Simulation summary

According to r2SCAN, ReRu$_{3}$ (P6$_{3}$/mmc) has a ρ of 14.77 g/cm^3, an E$_{hull}$ (compound itself excluded from the hull) of -29 meV per atom, an E$_{coh}$ of 6.70 eV/atom and an electronic DOS g(E$_{F}$) of 0.64 per eV per atom.
At the r²SCAN+rVV10 level, Gd$_{3}$SnO (Pm-3m) shows a ρ of 9.03 g/cm^3, an E$_{hull}$ (compound itself excluded from the hull) of 82 meV per atom, an E$_{coh}$ of 5.48 eV/atom and an electronic DOS g(E$_{F}$) of 0.63 per eV per atom.
According to r²SCAN+U, Cu$_{16}$In$_{7}$ZrO$_{32}$ (C2) has a ρ of 6.97 g/cm^3, an E$_{hull}$ (compound itself excluded from the hull) of 41 meV per atom and an electronic DOS g(E$_{F}$) of 0.13 per eV per atom.
At the r2SCAN level, La16TcO16Se3S8 (Cm) shows a ρ of 5.53 g/cm^3, an E$_{hull}$ (compound itself excluded from the hull) of 144 meV per atom and an E$_{coh}$ of 6.36 eV/atom.
At the r2SCAN level, NdDyC$_{4}$ (C2/m) shows a ρ of 6.63 g/cm^3, an E$_{hull}$ (compound itself excluded from the hull) of 30 meV per atom and an electronic DOS g(E$_{F}$) of 0.26 per eV per atom.
According to r2SCAN, La$_{3}$CdAlS$_{7}$ (P6$_{3}$) has a ρ of 4.59 g/cm^3, an E$_{hull}$ (compound itself excluded from the hull) of 10 meV per atom and an E$_{coh}$ of 5.08 eV/atom.
According to r2SCAN, CuScS2 (P3m1) has a ρ of 3.96 g/cm^3, an E$_{hull}$ (compound itself excluded from the hull) of -30 meV per atom and an E$_{coh}$ of 4.95 eV/atom.
According to r2SCAN, Mg$_{4}$In$_{2}$N (I4$_{1}$/amd) has a ρ of 4.48 g/cm^3, an E$_{hull}$ (compound itself excluded from the hull) of 16 meV per atom, an E$_{coh}$ of 2.75 eV/atom and an electronic DOS g(E$_{F}$) of 0.13 per eV per atom.
At the r²SCAN+rVV10 level, Sr2SeS (R-3m) shows a ρ of 4.13 g/cm^3, an E$_{hull}$ (compound itself excluded from the hull) of 6 meV per atom and an E$_{coh}$ of 4.85 eV/atom.
At the r²SCAN+rVV10 level, Tb$_{4}$InSe$_{3}$ (I4/mmm) shows a ρ of 8.12 g/cm^3, an E$_{hull}$ (compound itself excluded from the hull) of -5 meV per atom and an electronic DOS g(E$_{F}$) of 0.25 per eV per atom.
According to r2SCAN, ThNi$_{2}$P$_{2}$ (P4/nmm) has a ρ of 9.04 g/cm^3, an E$_{hull}$ (compound itself excluded from the hull) of 45 meV per atom, an E$_{coh}$ of 5.47 eV/atom and an electronic DOS g(E$_{F}$) of 0.43 per eV per atom.
According to PBEsol, Al$_{4}$SbAs$_{3}$ (P-43m) has a ρ of 3.88 g/cm^3 and an E$_{hull}$ (compound itself excluded from the hull) of 26 meV per atom.
According to r2SCAN, Ta$_{8}$Ru$_{32}$Zn$_{24}$C (I4mm) (non-spin-polarized) has a ρ of 11.56 g/cm^3, an E$_{coh}$ of 4.87 eV/atom and an electronic DOS g(E$_{F}$) of 1.008 per eV per atom.
At the r2SCAN level, KGaTe$_{2}$ (I-42d) shows a ρ of 4.15 g/cm^3, an E$_{hull}$ (compound itself excluded from the hull) of 35 meV per atom and an E$_{coh}$ of 2.87 eV/atom.
At the r2SCAN level, Pd$_{2}$Be (I4/mmm) shows a ρ of 9.92 g/cm^3, an E$_{hull}$ (compound itself excluded from the hull) of -16 meV per atom, an E$_{coh}$ of 4.50 eV/atom and an electronic DOS g(E$_{F}$) of 0.30 per eV per atom.
At the r2SCAN level, MoCrB$_{2}$ (Amm2) shows a ρ of 7.41 g/cm^3, an E$_{hull}$ (compound itself excluded from the hull) of 34 meV per atom, an E$_{coh}$ of 5.82 eV/atom and an electronic DOS g(E$_{F}$) of 0.68 per eV per atom.